NF₃ on an otherwise clean Ta(110) surface, molecular adsorbate, areal density 0.81 nm⁻²
functional: r2SCAN+rVV10
remark: at best metastable, as a reacted form is lower in r2SCAN+rVV10
closest bonding distance of adsorbate N to surface Ta: 2.39 Å
largest-magnitude change in F-N bond length on adsorption (signed): 0.018 Å